tetragonal BiLaO2I2 (P4mm)
functional: TASK
reciprocal of the direction-averaged inverse hole effective mass: 0.773 m_0